Task: estimate the HSE06 on r2SCAN geometries result for interstitial H (charge 0; as H on metal; nearest metals Zn at 1.7 Å, Zn at 1.8 Å, Zn at 3.0 Å, Zn at 3.1 Å and Zn at 3.3 Å) in amorphous GaZnO_x (Ga/Zn = 1/5) (remark: not checked against measurements; a learned potential made the glass; this form is never the stable one in HSE06).
Answer: root-mean-square width of the entire electron spin resonance spectrum arising from indium, gallium and hydrogen hyperfine interactions 11.7 mT, second-moment width √M2 of the full In, Ga and H ESR hyperfine envelope omitting the nucleus with the largest share of M2 1.1 mT and participation ratio P of the spin distribution (~150-atom cell, whole cell = 1) 0.055

Task: estimate the r2SCAN+rVV10 result for aniline adsorbed on fluorinated monoclinic ZrO2(-111), with 18.0 F per nm² (coverage 0.75 per nm², intact) (remark: not checked against measurements; the surface is metastable, as it has a lower form; a bond of the surface opens).
Answer: adsorption energy (negative if bound) -1.40 eV

Q: What does transition-state theory on rev-vdW-DF2//r2SCAN+rVV10 (no better than guessing on published processes) give for the initial uptake of Mo(CO)6 after the inhibitor isopropanol (100 Pa; a layer with a one-molecule gap in each cell wherever it stays) on uncovered W(110) vs. NH2/NH-terminated amorphous Si3N4 (4.3 and 4.3 per nm² respectively) (precursor at 10 Pa) (remark: this method missed its lab check on sticking probabilities; first steps on ideal surfaces, not a film's selectivity; one patch of a glass that a learned potential made; the slab has a lower form; this approach missed its lab check on selectivity; uptake on Si3N4 is rough; uptake on W(110) is rough)?
A: The log10 of the ratio of the uptake rate on W(110) to that on Si3N4 at 150 °C is 0.7, the log10 of the ratio of the uptake rate on W(110) to that on Si3N4 at 250 °C is 0.2 and the log10 of the ratio of the uptake rate on W(110) to that on Si3N4 at 350 °C is -0.1.

Task: estimate the HSE06-D3(BJ)//r2SCAN+rVV10 result for the reaction Si-H* + MoOCl4 → Si-Cl* + MoHOCl3 on 4H-SiC(0001) slab with every top-layer silicon atom terminated by one hydrogen atom (0.98 nm² cell) (remark: r2SCAN+rVV10 missed its lab check on barriers; an electron probably moves on adsorption; on the hexagonally stacked one of this polytype's two terraces).
Answer: ΔE‡ (from the adsorbed state) 1.80 eV

Q: What does rev-vdW-DF2//r2SCAN+rVV10 give for H2 adsorbed on the clean p(2×2) Si0.5Ge0.5(100) surface with buckled dimers (coverage 0.82 per nm², intact) (remark: the same calculation in r2SCAN+rVV10 missed its lab check; one random arrangement of the alloy)?
A: The adsorption energy (negative if bound) is -0.07 eV.

Q: What does PBE0-D3(BJ)//ωB97X-D3(BJ) give for gaseous Rh(NMe2) (name: (dimethylamido)rhodium) (remark: the singlet is spin-contaminated, so the true gap is probably about twice this)?
A: The singlet–triplet splitting ΔEST (singlet minus triplet, no ZPE) is 0.17 eV.

Q: What does ωB97X-D3(BJ) give for the encounter complex for gas-phase conversion of ScBr3 and Al(CH3)2Cl into ScBr2Cl and Al(CH3)2Br by ligand exchange (singlet)?
A: The entropy relative to the separated reactants at 298 K and 1 bar is -181.1 J/(mol K), the scandium–carbon interatomic distance for the additional bond joining the reactants is 2.26 Å, the Sc-C Mayer bond order (extra bond between the reactants) is 0.58 and the sum of Hirshfeld atomic charges Σq over the fragment from reactant 1 is 0.00 e.

Task: estimate the DFT (PBEsol) result for antipolar Pbca-ZrO2 with 9.38% of the host cations replaced by cadmium and 4.69% of the oxygen sites left vacant to compensate (stress-free, one quasi-random Zr29Cd3O61 cell) (remark: not checked against measurements; the polar phase is strongly distorted).
Answer: energy relative to the polar o-phase (Pca2_1) -24.7 meV per formula unit

Task: estimate the RPBE//rev-vdW-DF2 result for the reaction (CH3)3CN* → CH3C(CH2)(CH3)N* + H* on Si-terminated tetragonal MoSi2(112) precovered with 16.9 Si per nm² (1.24 nm² cell) (remark: the surface itself rearranges; the layer rearranges into a lower form than its reference; the layer has a lower arrangement that the search missed; counts from the reactant's rearranged layer).
Answer: energy barrier for the surface reaction from the adsorbed initial state 2.33 eV and reverse activation energy relative to the separately adsorbed products 2.77 eV

Task: estimate the PBEsol ΔSCF on r2SCAN+rVV10 geometries result for a C atom (in C6H15O3Si; bonded to 3 H and C; one of 3 alike) of the adsorbed product of the step N-H* + Si(OEt)4 → N-Si(OEt)3* + EtOH on NH2/NH-terminated β-Si3N4(0001) with 6.0 NH2 nm⁻² and 6.0 NH nm⁻² (coverage 0.67 per nm²) (remark: not checked against measurements; the product may have lower forms).
Answer: core-level C 1s binding-energy shift (relative to C bonded to 3 H and C in gaseous Si(OEt)4) -1.15 eV

Task: estimate the DFT (r2SCAN) result for an unsupported 0.39-nm-thick nanosheet with (001) faces, made of tungsten disilicide (I4/mmm) (3 atomic layers, both faces Si-terminated and cut 1.29 Å above the next W layer, 300 K, current along [110]) (remark: not checked against measurements; a lower magnetic state may have been missed).
Answer: ballistic-limit G/W 7.21 G₀/nm, G_ballistic/A 1.43 ×10¹⁵ S/m², ballistic conductance per unit area relative to bulk 10.9 and σ/σ_bulk (same constant τ) 8.99

Task: estimate the scalar-relativistic MP2 result for an isolated system of one neutral chlorine atom and one neutral yttrium atom (lowest electronic state found, head-on collision, by centre-of-mass energy) (remark: not checked against measurements).
Answer: minimum approach distance at an energy of 3000 eV 0.3659 Å

Task: estimate the r2SCAN+rVV10//rev-vdW-DF2 result for the decomposition of adsorbed cyclo[CH(SiH3)CHCHCHCH] to adsorbed cyclo[CH(SiH2)CHCHCHCH] and adsorbed H on Si-terminated PtSi(011) (cell axes b < a < c) (remark: the same calculation in rev-vdW-DF2 missed its lab check; DFT didn't follow the whole path).
Answer: energy barrier for the surface reaction from the adsorbed initial state 0.50 eV and energy of the activated complex relative to the reactant in the gas phase -1.88 eV

Q: What does r2SCAN molecular dynamics give for the recoil ejection of C from the surface of bare WC(0001), ending in W (kick along the outward normal to the C atom, which has 6 C-W bonds to the surface and lies 1.35 Å below the highest atom, 0.88 nm² cell at 0 K, one trajectory after a recoil of 12.58 eV)?
A: The attractive force drawing C back to the surface after 3.9 fs is 8.21 eV/Å, the attractive force drawing C back to the surface after 8.64 fs is 6.31 eV/Å, the attractive force drawing C back to the surface after 13.6 fs is -3.82 eV/Å, the attractive force drawing C back to the surface after 18.96 fs is -3.90 eV/Å, the attractive force drawing C back to the surface after 22.82 fs is 2.54 eV/Å and the attractive force drawing C back to the surface after 27.75 fs is 5.13 eV/Å.

Task: estimate the r2SCAN+rVV10 result for the reaction Si-O + H2O → Si-OH + H-O of one molecule with one Si-O bond in densified amorphous SiO2 (at one 1.62 Å bond picked for a low transition state, with the attacked Si bonded to 4 O, and the leaving O to 2 Si at an angle of 138° to the bond, at the transition state) (remark: the glass is a bond-switching model).
Answer: net atomic charge on the attacked Si (Bader) 3.28 e, Bader effective charge of the departing O atom -1.53 e, net Bader charge on the reacting molecule's O -1.43 e and QTAIM charge of the transferred H atom 0.65 e

Task: estimate the ωB97M-V//ωB97X-D3(BJ) result for the gas-phase reaction MoF6 + C6H5OH → Mo(OC6H5)F5 + HF (second reactant: a molecular model of a phenolic hydroxyl; surface modeled: an oxidised carbon mask, or a resist).
Answer: κ_Eckart (highest TS, 100 °C) 1.1, κ_Eckart (highest TS, 200 °C) 1.1, κ_Eckart (highest TS, 300 °C) 1 and κ_Eckart (highest TS, 400 °C) 1

Task: estimate the optB88-vdW//rev-vdW-DF2 result for MoOCl2 adsorbed on Mo/N-terminated β-Mo2N(001) (remark: the same calculation in rev-vdW-DF2 missed its lab check; some starts fell apart, so it may be short-lived).
Answer: adsorption energy E_ads (negative = bound) -5.00 eV and energy of formation from Mo(s), HCl(g), H2O(g) and H2(g) -4.22 eV

Q: What does ωB97M-V/SMD//B3LYP-D4 give for V–O hydrolysis (cluster: VO(OH)2-OVO(OH)2, model for: V2O5, reagent and solvent: water) (3 further explicit waters, in pure water, hydrolysis) (remark: this method missed its lab check; includes the metal's uptake of water; the metal may hold too few waters; forms with a further bridge, which can be much lower, were left out)?
A: The complexation free energy at 25 °C (reactant complex minus separated reactants) is 26.4 kJ/mol, the Gibbs free energy of activation for V–O bond cleavage at 25 °C relative to the separated reactants is 67.3 kJ/mol and the G_rel of the product complex (25 °C, reference: infinitely separated reactants) is 42.4 kJ/mol.

Task: estimate the DFT (r2SCAN) result for tin at the coincidence-lattice interface between the (001) faces of Mo and TiN (substituting for Mo 1.8 Å from the interface plane, one solute atom per 0.79 nm², matched at 8:9 surface cells, rotated by 45°, TiN strained by -0.7% and -0.7%) (remark: not checked against measurements; an idealized interface, with no sites tried inside the TiN).
Answer: impurity segregation energy with respect to the substitutional position in bulk Mo (negative = attractive) -1.32 eV

Task: estimate the CCSD(T)//ωB97X-D3(BJ) result for the gas-phase EI fragmentation CF3OCF=CF2 + e⁻ → [CF3OCFCF]⁺ + F + 2e⁻ (parent molecule: perfluoro(methyl vinyl ether)) (remark: a ground state's spin is unsure).
Answer: thermodynamic threshold energy at 0 K 15.08 eV

Task: estimate the scalar-relativistic MP2 result for an isolated system of one neutral lanthanum atom and one neutral osmium atom (lowest electronic state found, relative to the separate atoms) (remark: not checked against measurements).
Answer: V(r = 0.4 Å) 8955.9 eV, V(r = 0.9 Å) 514.2 eV and V(r = 1 Å) 314.5 eV

Task: estimate the transition-state theory on r2SCAN+rVV10 result for the reaction [C4H9S]* + AlMe2(OiPr) → Me* + [C4H9S]AlMe(OiPr) (AlMe2(OiPr) = isopropoxodimethylaluminium) at a full inhibitor layer of butanethiol (bound by BuSH → C4H9S* + ½ H2; 6.1 per nm²), less one molecule per cell, on bare Cu(111) surface (1.48 nm² cell, gas at 10 Pa) (remark: not checked against measurements; an unconfirmed saddle; the separated products may be too high; with estimated vibrations).
Answer: log10 of the net turnover frequency in s⁻¹ at 150 °C, neglecting competing reactions -7.1, log10 of the net turnover frequency in s⁻¹ at 250 °C, neglecting competing reactions -4.9 and log10 of the net turnover frequency in s⁻¹ at 350 °C, neglecting competing reactions -3.4

Q: What does RPBE//rev-vdW-DF2 give for Rh(cyclo[CH2CH2CHCHCH2CHCHCH])(EtCp) adsorbed on Rh(111) (remark: the same calculation in rev-vdW-DF2 missed its lab check)?
A: The formation energy, ΔE_form, using solid Rh, CH4 gas and H2 gas as references is 17.85 eV.

Q: What does DFT (r2SCAN) give for Al in place of Ni at the Σ = 5 (210) symmetric tilt grain boundary (tilt axis [001]) in fluorite NiSi2 (one solute atom per 1.30 nm²) (remark: not checked against measurements)?
A: The E_seg,min (from a substitutional site in bulk NiSi2, negative if bound) is -1.96 eV.